[SOGGA] VAsP in C2/m: volume = 14.4 Å³/atom
[DFT-HSE06] Pt2PdGa in Fmmm: volume = 14.8 Å³/atom
[DFT (LDA)] Mg2NiO3 in Immm, -1.5% uniaxial strain along [100]: volume = 8.9 Å³/atom
[DFT-r2SCAN] Y4AsTe3 in Cmmm: volume = 28.3 Å³/atom
[TM] RbAgBr2 in R-3m: volume = 30.3 Å³/atom
[PET-OMat-S (machine-learned potential)] La3YO in Pm-3m, at 0.5 GPa: volume = 27.7 Å³/atom
[r2SCAN+rVV10] ScGeSb in P4/nmm: volume = 21.3 Å³/atom
[SCAN] Ru3Mo3Al2 in R32: volume = 14.3 Å³/atom